Calculated properties

Q: What does DFT-PBEsol give for NaCdPSe4 in I-4?
A: The harmonic mean of the directional hole effective masses is 1.255 mₑ.